According to r2SCAN+rVV10//rev-vdW-DF2, the elementary step SiH2I2* → SiHI2* + H* on TaSi2(10-12) (Si termination) with CH3O pre-adsorbed at 7.9 per nm² (lateral cell area: 1.53 nm²) (remark: not checked against measurements; the surface itself rearranges; the layer rearranges into a lower form than its reference; an adsorbed state may be short-lived; it may split as it lands; the layer has a lower arrangement that the search missed; the search may have missed a lower arrangement of the layer; may include a further rebuilding of the surface) has a ΔE_rxn (species adsorbed separately) of -0.23 eV. According to HSE06 on r2SCAN geometries, an O atom (neighbours Zn at 1.95 Å (which has 5 O), Zn at 1.97 Å (4 O), Zn at 2.00 Å (5 O), In at 2.14 Å (6 O); 3.02 Å from the defect) at an O vacancy with one H 2.7 Å away (charge 0; as H on metal; the missing O was bonded to 1 In and 3 Zn; the metals nearest to the vacant site are Zn at 1.8 Å, Zn at 1.9 Å, Zn at 1.9 Å, In at 2.6 Å and In at 2.9 Å) in amorphous ternary oxide containing indium and zinc in a mole ratio of 1 to 2 (remark: a learned potential made the glass; it may ionize in a larger cell; this form is never the stable one in HSE06) has an integrated s spin density within the atom's PAW sphere of 0.004 electrons and a p spin population ρp inside the atom's PAW sphere of 0.032 electrons. At the DD-PBE0 on HSE06 geometries level, the Ti–Sc complex (Ti_Mg–Sc_Mg) in cubic MgO [Fm-3m, #225] (charge 0, spin 3/2, about C2v symmetry, nucleus: O with 4 Mg at 2.01 to 2.14 Å, 1 Sc at 2.12 Å and 1 Ti at 2.17 Å, 2.17 Å from the atom with the most spin, mean of 2 alike) shows an isotropic hyperfine parameter a for ¹⁷O of 1.70 MHz, a ¹⁷O dipolar hyperfine coupling T (A∥ = a_iso + 2T) of 1.76 MHz, a CQ(¹⁷O) of 0.60 MHz and a spin density integrated over the atom's Voronoi cell of 0.087 electrons. At the r2SCAN on r2SCAN+rVV10 geometries level, an F atom (in F4H3N2W; bonded to W) of the adsorbed product of the step O-WF5* + N2H4 → O-WF4(NHNH2)* + HF (earlier: WF6 binds at O-H and loses F as HF) on α-cristobalite SiO2(101) with 4.9 single silanols per nm² (coverage 0.61 per nm²) (remark: the product may have lower forms) shows an initial-state Bader charge of F (no core hole) of -0.61 e. According to r2SCAN+rVV10, the reaction PH2* → PH* + H* (decomposition of an adsorbed fragment; the group's H moves to a surface As atom that is three or more bonds from its site) at two bonded surface atoms (In-PH2 and As-H) on otherwise clean InAs(110) (1.57 nm² cell) (remark: this method missed its lab check on barriers; the surface rearranged as it relaxed) has a forward activation energy of 1.45 eV and a backward reaction barrier of 0.27 eV. At the HSE06 on r2SCAN geometries level, an O atom (bonded to 3 In and 1 Zn; 3.24 Å from the defect) at an O vacancy (charge +2; the missing O was bonded to 2 In and 2 Zn; nearest metals Zn at 2.4 Å, In at 2.6 Å, Zn at 2.6 Å, In at 2.7 Å and In at 3.3 Å) in a-InGaZnO (In:Ga:Zn = 5:1:3) (remark: such values missed their lab check; a learned potential made the glass; includes a lasting rearrangement of the glass) shows a ¹⁷O quadrupolar coupling constant C_Q of 1.71 MHz. According to r2SCAN, a Zn atom (bonded to 4 O at 1.90 to 2.00 Å) in a-InGaZnO (In:Ga:Zn = 5:1:6) (non-defective cell, melt-quench realization 6) (remark: such values missed their lab check; a learned potential made the glass) has a QCC C_Q for Zn-67 of -12.9 MHz and an EFG tensor asymmetry of 0.78. At the HSE06 level, a Si-site vacancy close to the interface of a HfO2/SiO2 bilayer on Si(110) (2.7 Å into the Si from interface 4, the lower (110) face of Si against SiO2, at a site bonded to 4 Si) (remark: one site in one model) shows a net magnetic moment (spin only) in charge state -2 of 0.00 μ_B and a shortest Si-Si distance across the vacancy in charge state -2 of 2.51 angstrom. According to LAK on r2SCAN geometries, an O atom (bonded to 3 Ga; to 4 Ga without the defect; 2.88 Å from the defect) at an O vacancy with one H 3.9 Å away (charge -1; as H on metal; the missing O was bonded to 2 Ga and 2 Zn; the metals nearest to the vacant site are Ga at 1.4 Å, Ga at 1.7 Å, Ga at 2.1 Å, Ga at 3.0 Å and Ga at 3.6 Å) in amorphous Ga-Zn oxide (Ga:Zn = 5:1) (remark: such values missed their lab check; a learned potential made the glass; metals trap two of the electrons) has a ¹⁷O quadrupolar coupling constant C_Q of 4.38 MHz. At the rev-vdW-DF2 level, an ordered monolayer of the sulfonic acid C6H6O3S (R-SO3H → RSO3* + ½ H2, R = phenyl) on bare Ni(111) (4.81 molecules per nm², 2 per cell) shows a mean count of surface attachment bonds of 3 per molecule and an average length of the bonds between the molecule's oxygen and surface nickel of 2.10 angstrom. At the rev-vdW-DF2 level, HCOOH on PF3-precovered Rh(111) (3.0 PF3/nm²) (lateral cell area: 1.01 nm²) (remark: this method missed its lab check on clean surfaces) shows a binding energy to the surface (negative if bound) of -0.81 eV. According to rev-vdW-DF2 on r2SCAN+rVV10 geometries, one Ru atom on free-standing pristine monolayer 1T-PtSe2 (remark: the same calculation in r2SCAN+rVV10 missed its lab check; may not be converged; at its deepest site the atom has taken the place of one Pt, which it pushed off) has a −ΔE_ads at the most stable site, relative to the free atom of 4.54 eV. According to RPBE at r2SCAN's lattice, C on O's site next to Mg on Hf's site in HfO2 [Pca21] (charge +1, at a 3-fold site of O, C1 symmetry) has an average distance between the defect C atom and 2 neighboring O atoms of 1.411 angstrom. According to DD-PBE0 on HSE06 geometries, the vacancy–S complex (Vac_N–S_N) in wurtzite AlN (charge -1, spin 1/2, about C1 symmetry, nucleus: Al with 4 N at 1.86 to 1.90 Å, 6.07 Å from the atom with the most spin) has a ²⁷Al quadrupolar coupling constant of -4.27 MHz and a spin density integrated over the atom's Voronoi cell of 0.008 electrons. According to LAK ΔSCF on r2SCAN geometries, a Zn atom (with a share of the trapped electrons; neighbours O at 1.94, 1.97 and 2.01 Å; nearest metal In at 2.88 Å; 4.53 Å from the defect) at interstitial H (charge -1; as a hydroxyl; nearest metals Zn at 2.5 Å, In at 2.7 Å, In at 2.9 Å, In at 2.9 Å and In at 3.1 Å) in amorphous ternary oxide containing indium and zinc in a mole ratio of 5 to 1 (remark: not checked against measurements; a learned potential made the glass; it may ionize in a larger cell; metals trap two of the electrons, and in HSE06 such forms are almost never as stable as charge +1; includes a lasting rearrangement of the glass; without the cell's charged background, about 0.2 eV higher per unit of positive charge) has a ΔEB(Zn 2p) with respect to the pristine-film Zn average of -0.29 eV. According to PBEsol, diffusion of the Ir vacancy along the coincidence interface of IrAl(110) with Ta-terminated WC-type TaN(0001) (9:16 heterointerface supercell, azimuthal angle 5.9°, misfit strain of -0.4% and -4.2% accommodated in TaN) (remark: the same calculation in r2SCAN missed its lab check; an idealized interface) has a migration barrier in the easiest direction minus the bulk's, plus the segregation energy of -0.02 eV.